When BaAcScZrO6 [P1, triclinic] is calculated with r2SCAN, of the electrons alone, at long wavelengths, the n_max − n_min is 0.025 and the optical refractive index is 2.121.